Relaxed structures from a DFT study of the reaction As-Se + NH3 → As-NH2 + H-Se of one molecule with one As-Se bond in amorphous As2Se3

They can include metastable forms, forms that only their symmetry keeps from distorting, and reference structures, such as a clean host or a free molecule. Many lattices were held, and may come from another functional. Learned potentials proposed many of the starting structures, and made any amorphous part.

A cell of the film with the gas or its products, at a minimum along the reaction's path (42 As, 3 H, 1 N and 63 Se atoms), relaxed in r2SCAN+rVV10:
109
Lattice="14.9012 -0.2211 -0.0206 -0.2177 14.3998 -0.0265 -0.032 -0.0269 14.0221" pbc="T T T"
Se 12.895 8.548 -0.031
As 12.302 3.948 0.241
H 7.9 7.696 0.205
As 10.905 9.962 0.198
Se 1.912 12.111 0.17
As 4.683 1.465 0.51
As 5.593 6.562 0.596
As 1.813 4.312 0.7
Se 7.243 4.558 0.816
As 1.143 0.67 1.031
Se 0.949 6.537 1.296
As 9.434 5.127 1.477
Se 13.703 11.955 1.695
Se 0.38 2.866 1.949
Se 3.936 4.107 1.931
Se 6.17 10.487 1.915
Se 8.921 1.843 2.008
Se 9.355 7.455 2.245
As 8.569 12.51 2.513
As 3.809 10.384 2.553
Se 3.613 0.418 2.747
As 14.711 9.998 2.736
As 6.825 1.007 2.798
Se 10.861 13.399 2.831
As 7.087 7.376 3.047
Se 12.53 9.044 3.063
As 10.846 2.316 3.398
As 12.979 6.65 3.356
Se 0.475 6.861 3.591
Se 3.853 8.202 3.584
As 3.662 2.532 3.82
Se 9.149 10.597 3.875
As 6.942 9.662 4.058
Se 7.286 13.601 4.215
Se -0.017 0.416 4.294
Se 6.04 2.592 4.429
Se 13.614 3.542 4.648
Se 3.932 11.438 4.739
Se 10.949 0.314 4.794
Se 9.947 3.903 4.945
Se 0.311 11.319 4.855
As 13.357 12.662 4.931
As 7.361 5.896 5.081
Se 5.069 6.097 5.714
Se 12.449 6.716 5.708
As 4.111 9.263 5.783
As 13.927 1.554 5.98
As 12.02 4.418 6.188
Se 8.612 7.646 6.276
Se 1.81 9.09 6.556
Se 11.969 9.879 6.56
Se 1.264 2.344 6.844
Se 2.423 13.459 6.926
As 8.615 0.828 7.039
Se 2.033 5.521 7.125
As 4.96 4.185 7.272
Se 13.321 13.185 7.307
Se 9.19 12.958 7.41
Se 7.348 3.83 7.582
Se 5.749 11.645 7.56
As 13.748 10.844 7.9
Se 10.444 2.061 8.023
As 0.573 4.058 8.378
As 2.057 7.589 8.424
As 7.445 8.004 8.353
As 11.148 8.978 8.645
As 1.382 0.143 8.684
As 3.974 12.777 8.662
Se 7.012 0.63 8.874
Se 14.599 7.514 8.889
Se 8.878 9.867 8.884
As 7.438 12.701 9.014
Se 4.864 5.313 9.395
Se 3.192 1.528 9.606
As 2.688 10.889 9.591
As 7.092 4.533 9.909
Se 12.329 10.69 9.874
As 11.033 0.797 9.997
Se 13.354 1.462 9.95
Se 8.471 6.526 9.97
Se 0.969 12.426 10.248
Se 1.711 3.186 10.354
As 12.64 3.719 10.539
As 0.11 8.57 11.158
As 10.435 2.792 11.421
Se 4.25 11.066 11.456
As 9.423 12.343 11.679
As 6.433 -0.027 11.828
Se 12.86 7.537 11.845
As 3.666 7.634 11.882
Se 1.414 6.687 11.971
Se 5.923 2.193 12.302
Se 9.753 9.032 12.299
As 3.098 13.023 12.341
Se 13.913 4.069 12.532
Se 4.716 5.526 12.537
Se 8.017 10.588 12.609
Se 8.657 -0.139 12.791
H 7.343 6.938 12.812
Se 14.285 -0.044 13.311
Se 2.565 1.507 13.326
H 6.655 8.391 13.305
Se 10.63 5.504 13.421
As 14.47 12 13.398
Se 11.193 12.238 13.359
Se 11.238 1.894 13.475
N 7.047 7.495 13.621
Se 4.086 8.718 13.928
Se 5.054 13.403 13.876

A cell of the film with the gas or its products, at a minimum along the reaction's path (42 As, 3 H, 1 N and 63 Se atoms), relaxed in r2SCAN+rVV10:
109
Lattice="14.9012 -0.2211 -0.0206 -0.2177 14.3998 -0.0265 -0.032 -0.0269 14.0221" pbc="T T T"
Se 4.801 8.35 -0.003
Se 13.083 8.536 0.031
Se 5.068 13.297 0.028
As 11.006 9.795 0.305
Se 1.77 12.115 0.38
As 12.328 3.75 0.487
As 5.558 6.084 0.49
As 4.655 1.285 0.782
As 2.038 4.236 1.004
As 1.101 0.608 1.136
As 9.267 5.357 1.073
Se 1.239 6.49 1.593
Se 13.603 11.875 1.887
Se 6.308 10.734 1.982
Se 0.482 2.83 2.144
Se 9.518 7.493 2.215
Se 4.066 3.805 2.376
Se 8.483 2.455 2.49
As 8.735 12.618 2.526
As 3.98 10.587 2.668
Se 3.506 0.062 2.815
As 7.193 7.498 2.822
Se 10.907 13.762 2.838
As -0.106 10.218 2.915
As 6.738 0.959 3.112
Se 12.685 8.896 3.208
As 10.697 2.595 3.567
Se 4.065 8.356 3.602
As 13.275 6.579 3.693
Se 9.361 10.655 3.821
Se 0.771 6.914 3.868
As 3.398 2.108 4.035
As 7.151 9.711 4
Se 7.455 13.548 4.329
Se 14.876 0.159 4.366
Se 13.658 3.49 4.689
As 7.447 5.941 4.784
Se 10.921 0.558 4.881
Se 4.094 11.527 4.891
Se 5.625 1.957 5.014
Se 0.349 11.326 5.023
As 13.365 12.637 5.069
Se 10.16 4.283 5.177
Se 5.225 6.172 5.638
As 4.372 9.318 5.845
Se 8.906 7.558 5.961
As 13.969 1.546 6.071
Se 12.878 6.695 6.071
As 12.269 4.414 6.404
Se 2.092 9.134 6.688
Se 12.233 9.844 6.654
Se 1.31 2.333 6.978
As 5.059 4.222 7.141
As 8.576 0.783 7.162
Se 2.165 5.53 7.225
Se 2.547 13.419 7.228
Se 7.419 3.689 7.34
Se 13.373 13.227 7.431
Se 9.193 12.915 7.547
Se 5.722 11.412 7.995
Se 10.36 2.092 8.148
As 7.789 7.759 8.064
As 13.876 10.908 8.076
As 0.638 4.11 8.455
As 2.261 7.588 8.537
As 11.323 8.944 8.71
Se 9.009 9.712 8.776
As 1.453 0.186 8.889
Se 6.98 0.558 9.002
Se -0.086 7.764 9.037
As 3.994 12.669 9.026
As 7.501 12.673 9.207
Se 5.137 5.236 9.323
Se 8.919 6.241 9.572
As 7.381 4.36 9.667
Se 3.245 1.628 9.761
H 5.871 8.291 9.888
As 2.56 10.835 9.856
Se 13.321 1.438 10.032
Se 12.38 10.699 9.98
As 10.978 0.856 10.135
Se 1.737 3.272 10.472
Se 0.923 12.486 10.476
As 12.8 3.692 10.809
H 6.921 7.547 10.926
N 6.136 8.199 10.868
H 6.468 9.108 11.197
As 0.238 8.654 11.296
As 10.479 2.903 11.532
Se 4.02 10.815 11.816
Se 12.994 7.545 11.897
As 3.799 7.555 11.916
As 9.39 12.134 11.893
As 6.436 -0.02 12.074
Se 1.448 6.845 12.297
Se 9.886 8.887 12.379
Se 4.437 5.275 12.47
As 3.037 12.933 12.574
Se 6.192 2.177 12.784
Se 14.026 3.731 12.861
Se 8.09 10.33 12.878
Se 8.428 14.076 12.97
Se 7.627 5.761 13.361
Se 14.188 -0.025 13.46
Se 2.58 1.451 13.48
Se 11.029 5.54 13.518
Se 10.985 1.911 13.639
As 14.324 12.01 13.561
Se 11.164 12.147 13.562

A cell of the film with the gas or its products, at a minimum along the reaction's path (42 As, 3 H, 1 N and 63 Se atoms), relaxed in r2SCAN+rVV10:
109
Lattice="14.9012 -0.2211 -0.0206 -0.2177 14.3998 -0.0265 -0.032 -0.0269 14.0221" pbc="T T T"
Se 3.004 8.621 0.027
Se 1.931 12.107 0.141
As 11.008 9.865 0.152
As 5.845 6.432 0.389
As 12.481 3.599 0.483
As 4.741 1.341 0.573
As 1.985 4.124 0.849
As 1.212 0.499 1.019
Se 0.958 6.288 1.334
As 9.492 5.233 1.383
Se 13.735 11.928 1.688
Se 6.247 10.554 1.816
Se 0.542 2.669 2.076
Se 4.049 3.911 2.179
Se 9.554 7.51 2.232
Se 8.591 2.26 2.289
As 8.671 12.579 2.441
As 3.912 10.385 2.503
Se 3.59 0.153 2.692
Se 10.884 13.653 2.71
As -0.125 10.217 2.774
As 7.265 7.398 2.939
As 6.738 0.945 3.002
Se 12.624 8.974 3.047
As 10.711 2.542 3.458
As 13.128 6.617 3.453
Se 4.039 8.198 3.513
Se 0.632 6.888 3.59
Se 9.288 10.629 3.752
As 3.469 2.227 3.874
As 7.083 9.683 3.926
Se 7.416 13.521 4.244
Se 14.88 0.119 4.277
Se 13.684 3.505 4.578
Se 10.942 0.481 4.733
Se 3.98 11.44 4.677
Se 5.724 2.13 4.836
Se 0.28 11.295 4.903
As 7.452 5.943 5.018
As 13.315 12.625 4.959
Se 10.093 4.113 5.159
Se 5.169 6.177 5.69
As 4.278 9.264 5.713
Se 12.713 6.728 5.827
As 13.943 1.534 5.945
Se 8.73 7.652 6.225
As 12.264 4.428 6.266
Se 1.979 9.061 6.474
Se 12.001 9.868 6.564
Se 1.28 2.261 6.875
Se 2.439 13.348 6.96
As 8.654 0.903 7.099
Se 2.079 5.463 7.098
As 5.017 4.252 7.225
Se 13.325 13.179 7.326
Se 9.272 13.038 7.445
Se 5.832 11.685 7.523
Se 7.395 3.889 7.588
As 13.769 10.825 7.912
Se 10.463 2.146 8.09
As 7.482 8.015 8.257
As 0.637 4.008 8.396
As 2.135 7.557 8.355
As 11.155 8.964 8.645
As 1.424 0.056 8.719
As 4.036 12.73 8.666
Se 14.671 7.605 8.755
Se 8.899 9.881 8.828
Se 7.061 0.66 8.93
As 7.502 12.73 9.015
Se 4.844 5.28 9.392
Se 3.256 1.441 9.592
As 2.819 10.797 9.636
As 7.104 4.579 9.911
Se 12.358 10.649 9.892
Se 13.368 1.431 9.966
Se 8.439 6.595 9.956
As 11.02 0.869 10.063
Se 1.075 12.306 10.285
Se 1.795 3.107 10.35
As 12.819 3.672 10.755
As 0.22 8.446 11.082
As 10.534 2.865 11.534
Se 4.412 11.06 11.484
Se 1.44 6.425 11.625
As 9.479 12.255 11.668
Se 12.974 7.445 11.786
As 6.487 -0.081 11.863
As 3.616 7.436 12.009
Se 9.809 8.904 12.301
As 3.151 12.997 12.327
Se 6.034 2.132 12.425
Se 8.107 10.487 12.61
Se 4.467 5.282 12.672
H 6.985 7.725 12.735
Se 14.092 3.721 12.775
Se 8.479 14.144 12.804
Se 14.347 -0.099 13.236
N 6.157 7.876 13.314
Se 11.25 12.166 13.335
Se 2.638 1.43 13.357
As 14.466 11.946 13.366
H 3.713 9.743 13.462
Se 11.138 1.791 13.577
Se 7.71 5.082 13.734
Se 11.131 5.433 13.698
Se 13.016 8.508 13.898
H 6.284 8.711 13.893
Se 5.107 13.315 13.883

A cell of the film after the reaction (42 As, 3 H, 1 N and 63 Se atoms), relaxed in r2SCAN+rVV10:
109
Lattice="14.9012 -0.2211 -0.0206 -0.2177 14.3998 -0.0265 -0.032 -0.0269 14.0221" pbc="T T T"
As 11.013 9.878 0.133
Se 1.858 12.074 0.143
As 5.883 6.41 0.354
As 12.494 3.596 0.469
H 2.318 7.59 0.543
As 4.71 1.306 0.552
As 1.949 4.065 0.838
As 1.187 0.446 1.001
As 9.529 5.24 1.34
Se 0.756 6.183 1.342
Se 13.669 11.925 1.682
Se 6.306 10.597 1.781
Se 0.516 2.616 2.068
Se 3.999 3.9 2.18
Se 9.575 7.507 2.209
Se 8.511 2.409 2.384
As 3.964 10.472 2.449
As 8.692 12.627 2.438
Se 3.562 0.122 2.667
Se 10.878 13.753 2.728
As -0.155 10.234 2.772
As 7.278 7.423 2.902
As 6.718 0.967 3.014
Se 12.603 8.98 3.072
Se 4.057 8.258 3.418
As 10.676 2.629 3.49
As 13.113 6.646 3.546
Se 0.622 6.917 3.579
Se 9.323 10.662 3.724
As 3.406 2.191 3.853
As 7.116 9.712 3.893
Se 7.415 13.544 4.243
Se 14.828 0.12 4.258
Se 13.693 3.528 4.571
Se 4.002 11.471 4.654
Se 10.914 0.564 4.762
Se 5.64 2.088 4.853
Se 0.267 11.315 4.895
As 7.448 5.96 4.979
As 13.28 12.621 4.957
Se 10.133 4.23 5.193
Se 5.152 6.182 5.62
As 4.285 9.276 5.643
As 13.917 1.547 5.93
Se 12.773 6.752 5.931
Se 8.702 7.679 6.196
As 12.311 4.441 6.3
Se 1.984 9.05 6.399
Se 11.979 9.88 6.553
Se 1.264 2.248 6.869
Se 2.444 13.34 6.975
As 8.611 0.911 7.085
Se 2.064 5.463 7.071
As 4.992 4.265 7.167
Se 13.299 13.193 7.318
Se 9.248 13.053 7.436
Se 7.371 3.886 7.516
Se 5.808 11.637 7.564
As 13.743 10.84 7.91
Se 10.403 2.177 8.086
As 7.463 8.006 8.243
As 2.148 7.574 8.304
As 0.627 4.011 8.377
As 11.133 8.967 8.631
As 1.404 0.051 8.714
Se 14.694 7.656 8.748
As 4.017 12.698 8.7
Se 8.875 9.876 8.814
Se 7.003 0.65 8.904
As 7.484 12.736 9.014
Se 4.845 5.28 9.345
Se 3.233 1.44 9.589
As 2.772 10.768 9.628
As 7.1 4.557 9.846
Se 13.335 1.432 9.933
Se 8.443 6.569 9.909
Se 12.323 10.658 9.882
As 10.978 0.896 10.05
Se 1.775 3.112 10.338
Se 1.03 12.286 10.271
As 12.823 3.675 10.735
As 0.283 8.502 11.067
As 10.53 2.904 11.517
Se 4.309 10.96 11.526
Se 1.51 6.485 11.584
As 9.467 12.267 11.651
As 6.447 -0.101 11.842
Se 13.048 7.474 11.784
As 3.719 7.453 11.949
Se 9.832 8.915 12.269
As 3.097 12.93 12.328
Se 6.004 2.112 12.409
Se 4.489 5.271 12.645
Se 8.114 10.481 12.578
Se 14.105 3.695 12.751
H 7.088 7.719 12.763
Se 8.439 14.144 12.783
Se 14.317 -0.098 13.217
Se 2.602 1.406 13.346
N 6.218 7.855 13.283
Se 11.221 12.188 13.34
As 14.399 11.942 13.351
Se 11.106 1.821 13.564
Se 7.753 5.074 13.687
Se 11.195 5.467 13.688
Se 13.048 8.554 13.883
H 6.284 8.7 13.858
Se 5.068 13.289 13.867
Se 3.13 8.654 13.965

A cell of the film with the gas or its products, at a minimum along the reaction's path (42 As, 3 H, 1 N and 63 Se atoms), relaxed in r2SCAN+rVV10:
109
Lattice="14.9012 -0.2211 -0.0206 -0.2177 14.3998 -0.0265 -0.032 -0.0269 14.0221" pbc="T T T"
H 3.072 8.814 0.147
As 10.946 9.823 0.102
Se 1.743 11.798 0.1
As 12.454 3.515 0.543
As 4.653 1.102 0.587
As 5.818 6.12 0.694
As 1.913 3.878 0.812
As 1.1 0.303 1.005
As 9.457 5.244 1.345
Se 0.746 6.036 1.253
Se 13.567 11.915 1.703
Se 6.536 10.771 1.922
Se 0.444 2.46 2.065
Se 3.917 3.705 2.224
Se 9.639 7.482 2.284
As 4.174 10.406 2.253
Se 8.32 2.647 2.65
As 8.76 12.713 2.562
Se 3.277 14.337 2.643
As 14.718 10.068 2.804
Se 10.898 13.929 2.812
As 7.321 7.526 2.911
Se 12.638 8.905 3.006
As 6.67 0.976 3.15
Se 4.206 8.198 3.256
Se 0.749 6.909 3.448
As 13.236 6.6 3.497
As 10.589 2.765 3.582
Se 9.442 10.749 3.841
As 3.26 1.986 3.87
As 7.234 9.797 4.01
Se 14.734 0.103 4.339
Se 3.735 11.39 4.41
Se 7.456 13.61 4.374
Se 13.728 3.54 4.595
Se 10.898 0.718 4.855
As 7.439 5.988 4.93
Se 5.436 1.921 4.993
Se 0.12 11.336 4.983
As 13.138 12.647 5.064
Se 10.197 4.385 5.303
As 4.176 9.25 5.49
Se 5.137 6.177 5.595
Se 12.908 6.806 5.869
As 13.883 1.58 5.995
Se 8.698 7.686 6.179
Se 1.897 8.909 6.169
As 12.411 4.523 6.337
Se 11.937 9.92 6.576
Se 1.243 2.246 6.947
Se 2.397 13.324 6.96
As 8.597 0.921 7.136
Se 2.032 5.435 7.109
As 4.957 4.303 7.197
Se 13.228 13.236 7.416
Se 7.342 3.856 7.461
Se 5.736 11.614 7.469
Se 9.232 13.059 7.49
As 13.699 10.861 7.961
Se 10.354 2.211 8.172
As 2.075 7.593 8.249
As 7.454 7.986 8.227
As 0.671 4.016 8.519
Se 14.612 7.772 8.576
As 11.084 8.975 8.63
As 1.374 0.07 8.697
As 3.953 12.625 8.667
Se 8.823 9.88 8.811
Se 6.92 0.62 8.89
As 7.394 12.698 8.969
Se 4.916 5.366 9.364
As 2.642 10.695 9.527
Se 3.262 1.367 9.586
As 7.158 4.547 9.786
Se 8.507 6.545 9.84
Se 12.282 10.622 9.926
Se 13.326 1.446 9.992
As 10.975 0.889 10.096
Se 0.946 12.225 10.23
Se 1.883 3.079 10.411
As 12.789 3.674 10.814
As 0.153 8.275 10.96
Se 1.455 6.298 11.104
Se 4.137 10.734 11.479
As 10.507 2.868 11.592
As 9.383 12.2 11.624
Se 12.877 7.345 11.691
As 6.139 14.279 11.774
As 3.876 7.483 12.135
Se 9.717 8.872 12.268
As 2.989 12.741 12.328
Se 5.942 2.062 12.477
Se 8.002 10.435 12.559
Se 8.356 14.115 12.712
Se 14.07 3.705 12.83
Se 4.224 5.269 12.943
H 1.856 8.862 13.003
Se 14.29 -0.187 13.181
Se 11.108 12.148 13.346
Se 2.556 1.222 13.36
As 14.252 11.843 13.359
N 2.519 8.238 13.476
Se 11.077 1.748 13.623
Se 7.779 5.323 13.611
Se 11.18 5.401 13.755
Se 5.632 8.303 13.757
Se 12.975 8.499 13.754
Se 5.009 13.117 13.814
H 1.996 7.48 13.959

A cell of the film with the gas or its products, at a minimum along the reaction's path (42 As, 3 H, 1 N and 63 Se atoms), relaxed in r2SCAN+rVV10:
109
Lattice="14.9012 -0.2211 -0.0206 -0.2177 14.3998 -0.0265 -0.032 -0.0269 14.0221" pbc="T T T"
H 1.554 8.316 0.004
H 0.768 9.774 -0.007
Se 13.102 8.551 0.063
As 10.963 9.733 0.151
Se 1.787 12.314 0.256
As 5.716 5.924 0.448
As 12.384 3.548 0.473
As 4.658 1.259 0.694
As 2.077 4.17 0.93
As 1.119 0.599 1.024
As 9.454 5.287 1.243
Se 1.128 6.374 1.41
Se 6.277 10.598 1.841
Se 13.625 12.007 1.779
Se 0.523 2.812 2.091
Se 9.494 7.486 2.28
As 3.917 10.326 2.341
Se 8.382 2.417 2.382
Se 4.075 3.808 2.351
As 8.64 12.523 2.499
Se 3.414 0.069 2.732
As 7.155 7.384 2.826
As 14.671 10.069 2.831
Se 10.788 13.715 2.778
As 6.662 0.897 3.036
Se 12.537 9.006 3.12
Se 4.007 8.154 3.405
As 10.578 2.612 3.464
As 13.087 6.644 3.477
Se 0.594 6.918 3.639
Se 9.226 10.58 3.849
As 7.012 9.635 3.926
As 3.347 2.102 3.974
Se 14.664 0.125 4.279
Se 7.349 13.482 4.269
Se 3.722 11.386 4.509
Se 13.598 3.499 4.614
Se 10.79 0.573 4.777
As 7.326 5.885 4.857
Se 5.575 1.889 4.951
Se 0.144 11.336 4.993
As 13.15 12.621 5.05
Se 10.049 4.257 5.123
Se 5.079 6.144 5.63
As 4.103 9.257 5.613
Se 12.764 6.742 5.86
As 13.792 1.525 5.986
Se 8.663 7.538 6.094
As 12.197 4.468 6.284
Se 1.836 8.979 6.402
Se 11.985 9.833 6.59
Se 1.149 2.212 6.89
As 4.948 4.127 7.036
As 8.521 0.87 7.109
Se 2.039 5.39 7.071
Se 2.417 13.352 7.053
Se 7.332 3.794 7.377
Se 13.26 13.173 7.411
Se 9.187 13.017 7.479
Se 5.713 11.631 7.589
As 13.689 10.794 8.002
Se 10.32 2.17 8.061
As 7.379 7.938 8.103
As 0.518 4.025 8.35
As 2.118 7.513 8.311
As 11.065 8.895 8.627
Se 8.796 9.796 8.711
As 1.34 0.083 8.758
As 3.978 12.718 8.782
Se 14.737 7.483 8.938
Se 6.981 0.627 8.985
As 7.417 12.698 9.043
Se 4.795 5.068 9.239
Se 3.15 1.524 9.602
As 7.078 4.441 9.715
As 2.677 10.794 9.662
Se 8.316 6.517 9.803
Se 12.21 10.577 9.922
Se 13.225 1.371 9.955
As 10.853 0.912 10.053
Se 1.623 3.137 10.344
Se 0.958 12.322 10.346
As 12.813 3.635 10.762
As 0.616 8.601 11.257
As 10.461 2.964 11.477
As 4.178 7.272 11.658
Se 4.097 10.841 11.665
As 9.349 11.991 11.687
Se 1.865 6.572 11.767
As 6.462 -0.102 12.019
Se 13.385 7.528 11.958
Se 9.924 8.692 12.249
Se 4.762 5.028 12.333
As 3.055 12.964 12.377
Se 8.093 10.111 12.607
Se 6.327 2.086 12.811
Se 14.051 3.598 12.805
Se 8.413 13.849 12.922
Se 14.18 -0.003 13.294
Se 11.161 12.027 13.322
Se 2.595 1.477 13.371
H 2.245 9.624 13.353
As 14.31 12.056 13.441
Se 10.924 1.853 13.533
Se 7.831 5.504 13.478
N 1.353 9.139 13.479
Se 11.221 5.503 13.697
Se 4.99 8.15 13.784
Se 4.997 13.244 13.958

A cell of the film with the gas or its products, at a minimum along the reaction's path (42 As, 3 H, 1 N and 63 Se atoms), relaxed in r2SCAN+rVV10:
109
Lattice="14.9012 -0.2211 -0.0206 -0.2177 14.3998 -0.0265 -0.032 -0.0269 14.0221" pbc="T T T"
H 7.588 8.389 0.041
As 10.74 9.84 0.097
As 12.081 3.938 0.205
Se 1.799 12.063 0.223
H 2.65 7.88 0.317
As 4.575 1.414 0.556
As 1.685 4.178 0.687
As 5.588 6.486 0.653
As 1 0.597 1.026
Se 6.981 4.55 1.233
Se 0.751 6.407 1.253
As 9.316 5.112 1.487
Se 13.597 11.891 1.721
Se 6.172 10.455 1.786
Se 0.192 2.771 1.921
Se 3.75 4.012 2.024
Se 8.767 1.899 2.064
Se 9.364 7.404 2.261
As 3.842 10.269 2.426
As 8.554 12.563 2.433
Se 3.495 0.301 2.724
As 6.699 0.978 2.843
As 14.635 9.951 2.752
Se 10.823 13.497 2.765
As 7.077 7.428 2.976
Se 12.46 8.957 2.994
As 10.758 2.361 3.409
As 12.912 6.585 3.404
Se 3.903 8.102 3.516
Se 0.415 6.814 3.556
Se 9.177 10.634 3.749
As 3.47 2.386 3.86
As 6.967 9.716 3.965
Se 7.239 13.55 4.181
Se 14.835 0.146 4.304
Se 5.825 2.45 4.539
Se 3.825 11.366 4.574
Se 13.577 3.494 4.67
Se 10.884 0.348 4.777
Se 0.2 11.257 4.886
Se 9.931 3.975 4.97
As 7.297 5.907 4.981
As 13.274 12.639 4.963
Se 5.025 6.092 5.723
As 4.167 9.225 5.681
Se 12.48 6.695 5.771
As 13.882 1.51 6.013
Se 8.557 7.667 6.131
As 12.01 4.397 6.227
Se 1.897 9.058 6.533
Se 12.028 9.854 6.514
Se 1.225 2.26 6.91
As 8.532 0.8 6.999
Se 2.402 13.305 7.042
Se 2.011 5.472 7.146
As 4.933 4.215 7.327
Se 9.119 12.922 7.33
Se 13.289 13.17 7.337
Se 7.324 3.757 7.496
Se 5.678 11.462 7.655
As 13.758 10.825 7.903
Se 10.36 2.034 8
As 7.513 7.87 8.29
As 0.585 3.999 8.441
As 2.053 7.554 8.419
As 11.151 8.949 8.581
As 1.37 0.056 8.761
Se 6.923 0.552 8.82
Se 14.576 7.566 8.784
Se 8.874 9.805 8.759
As 3.947 12.626 8.777
As 7.417 12.647 8.978
Se 4.991 5.3 9.472
Se 3.205 1.44 9.634
Se 8.713 6.373 9.743
As 2.643 10.757 9.746
As 7.242 4.453 9.827
Se 12.302 10.654 9.845
As 11.022 0.726 9.924
Se 13.312 1.479 9.923
Se 0.933 12.33 10.341
Se 1.762 3.125 10.393
As 12.501 3.701 10.527
As -0.009 8.485 11.111
As 10.334 2.659 11.393
Se 4.184 10.941 11.646
Se 12.711 7.474 11.734
As 9.429 12.398 11.677
Se 1.27 6.537 11.798
As 6.328 -0.034 11.851
Se 9.75 9.107 12.045
As 3.504 7.52 12.085
Se 5.896 2.186 12.378
Se 7.968 10.608 12.382
As 3.029 12.959 12.418
Se 13.731 4.086 12.537
Se 8.558 -0.118 12.769
Se 4.294 5.35 12.831
Se 6.987 7.451 13.051
Se 14.177 -0.132 13.288
Se 2.459 1.443 13.344
Se 10.321 5.391 13.335
As 14.351 11.914 13.421
Se 11.151 1.818 13.469
Se 11.082 12.193 13.471
H 3.131 9.288 13.641
N 3.341 8.294 13.763
Se 12.716 8.414 13.908
Se 4.986 13.383 13.933

A cell of the film after the reaction (42 As, 3 H, 1 N and 63 Se atoms), relaxed in r2SCAN+rVV10:
109
Lattice="14.9012 -0.2211 -0.0206 -0.2177 14.3998 -0.0265 -0.032 -0.0269 14.0221" pbc="T T T"
As 10.749 9.826 0.12
As 12.15 3.945 0.192
Se 1.838 12.072 0.211
H 2.631 7.896 0.33
As 4.593 1.414 0.546
As 1.705 4.178 0.681
As 5.565 6.476 0.706
As 1.024 0.596 1.016
Se 7.054 4.581 1.076
Se 0.758 6.4 1.252
As 9.373 5.141 1.473
Se 13.646 11.907 1.73
Se 6.157 10.429 1.78
Se 0.212 2.765 1.917
Se 8.787 1.914 2.035
Se 3.772 4.011 2.012
Se 9.403 7.407 2.297
As 3.832 10.265 2.447
As 8.559 12.55 2.425
Se 3.516 0.308 2.72
As 6.724 0.997 2.821
As 14.663 9.959 2.764
Se 10.826 13.489 2.753
As 7.114 7.401 2.989
Se 12.48 8.978 3.009
As 10.772 2.372 3.388
As 12.921 6.601 3.401
Se 3.906 8.101 3.539
Se 0.424 6.811 3.554
Se 9.167 10.629 3.762
As 3.495 2.394 3.852
As 6.962 9.693 3.955
Se 7.245 13.558 4.16
Se 14.84 0.145 4.306
Se 5.861 2.491 4.501
Se 3.841 11.368 4.593
Se 13.584 3.495 4.66
Se 10.89 0.357 4.755
Se 0.213 11.266 4.9
Se 9.938 3.977 4.956
As 7.313 5.905 5.016
As 13.28 12.639 4.969
Se 5.035 6.096 5.741
As 4.161 9.226 5.7
Se 12.483 6.699 5.767
As 13.886 1.514 6.009
As 12.017 4.399 6.215
Se 8.565 7.664 6.176
Se 1.887 9.059 6.541
Se 12.017 9.857 6.529
Se 1.23 2.263 6.902
As 8.544 0.807 6.991
Se 2.432 13.315 7.038
Se 2.018 5.476 7.156
As 4.927 4.212 7.334
Se 9.145 12.936 7.329
Se 13.3 13.171 7.341
Se 7.321 3.756 7.498
Se 5.714 11.484 7.647
As 13.758 10.824 7.909
Se 10.367 2.055 7.984
As 7.508 7.875 8.326
As 0.587 3.996 8.438
As 2.047 7.558 8.432
As 11.156 8.949 8.602
As 1.389 0.054 8.756
Se 6.95 0.563 8.824
Se 14.572 7.567 8.8
Se 8.879 9.803 8.792
As 3.976 12.634 8.772
As 7.449 12.658 8.982
Se 4.98 5.289 9.484
Se 3.216 1.451 9.627
As 2.676 10.757 9.734
As 7.226 4.431 9.832
Se 8.69 6.361 9.791
As 11.006 0.755 9.919
Se 13.311 1.464 9.916
Se 12.31 10.656 9.859
Se 0.963 12.327 10.331
Se 1.76 3.123 10.39
As 12.532 3.7 10.506
As 0.007 8.514 11.118
As 10.354 2.705 11.384
Se 4.212 10.94 11.639
As 9.5 12.418 11.697
Se 1.299 6.577 11.805
Se 12.739 7.487 11.767
As 6.37 -0.04 11.854
Se 9.784 9.119 12.049
As 3.538 7.544 12.121
Se 5.91 2.181 12.367
H 7.281 6.7 12.427
Se 8.026 10.648 12.394
As 3.06 12.963 12.4
Se 13.781 4.081 12.507
Se 8.599 -0.107 12.784
Se 4.265 5.359 12.869
Se 14.205 -0.138 13.273
Se 2.479 1.443 13.333
Se 10.421 5.446 13.345
Se 6.88 7.816 13.307
As 14.381 11.909 13.423
Se 11.165 1.849 13.456
Se 11.123 12.183 13.516
H 3.131 9.306 13.678
N 3.342 8.312 13.803
Se 12.747 8.43 13.941
Se 5.014 13.385 13.926
